Calculated properties

## ScNbO<sub>4</sub> (scandium niobium oxide) (space group I4<sub>1</sub>/a), (001)-oriented surface, 8.0 Å film
PBE results
mean nearest-neighbour distance: 1.914 Å
z<sub>max</sub> − z<sub>min</sub> of the slab's atomic positions: 7.179 Å
minimum atomic pair distance r<sub>min</sub>: 1.856 Å

## Zr-Fe compound Zr<sub>2</sub>Fe (space group I4/mcm), (101)-oriented surface, 4.2 Å film
r²SCAN results
mean nearest-neighbour distance: 2.439 Å
z<sub>max</sub> − z<sub>min</sub> of the slab's atomic positions: 2.619 Å
minimum atomic pair distance r<sub>min</sub>: 2.380 Å

## FeB-type YNi, (010)-oriented surface, 4.1 Å film
PBEsol results
mean nearest-neighbour distance: 2.454 Å
z<sub>max</sub> − z<sub>min</sub> of the slab's atomic positions: 2.079 Å
minimum atomic pair distance r<sub>min</sub>: 2.287 Å

## ZrTiSi4 (space group F222), (110) surface, 4.3 Å film
PBE results
mean nearest-neighbour distance: 2.476 Å
z<sub>max</sub> − z<sub>min</sub> of the slab's atomic positions: 3.068 Å
minimum atomic pair distance r<sub>min</sub>: 2.398 Å

## B1 ZrN, (001)-oriented surface, 11.5 Å film
PBE results
mean nearest-neighbour distance: 2.246 Å
z<sub>max</sub> − z<sub>min</sub> of the slab's atomic positions: 9.285 Å
minimum atomic pair distance r<sub>min</sub>: 2.175 Å

## Sn<sub>3</sub>S<sub>5</sub>Se (space group Cm), 2D sheet, 2 layers
PBE+D3(BJ) results
mean nearest-neighbour distance: 2.595 Å
distance between the outermost atomic planes: 9.017 Å
average interlayer spacing: 5.872 Å

## Ag, (0001) slab, about 12 Å thick, with Ge for the outermost Ag
PBE results
mean nearest-neighbour distance: 2.895 Å
distance between the outermost atomic planes: 9.536 Å
distance from a substituted site to the nearest host atom in the film: 2.890 Å

## CdHgSeTe (space group P3m1), (11-20)-oriented surface, 4.4 Å film
LDA results
mean nearest-neighbour distance: 2.588 Å
z<sub>max</sub> − z<sub>min</sub> of the slab's atomic positions: 2.953 Å
minimum atomic pair distance r<sub>min</sub>: 2.542 Å